Calculated properties

Within r2SCAN ΔSCF on r2SCAN+rVV10 geometries, a C atom (in C4H9AlO; bonded to 3 H and C; one of 2 alike) of the adsorbed product of the step O-AlMe(OiPr)* + H → O-Al(OiPr)(CH2)* + H2 (earlier: AlMe2(OiPr) monomer binds at O-H and loses Me as CH4) on (101) surface of α-cristobalite SiO$_2$ with a single-silanol density of 4.9 nm⁻² (coverage = 0.61/nm2) (remark: its lab check passed, but had no case like this; the product may have lower forms) is found to have a core-level C 1s binding energy (from the vacuum level of the adsorbate-free surface, calibrated to one measured line) of 289.89 eV. Within PBEsol ΔSCF on r2SCAN+rVV10 geometries, a C atom (bonded to 3 H and Al, and to Cu of the surface) of intact adsorbed AlMe3 on bare Cu(111) (coverage 1.14 per nm²) (remark: its lab check passed, but had no case like this) is found to have a core-level C 1s binding energy (from the Fermi level, calibrated to one measured line) of 283.51 eV.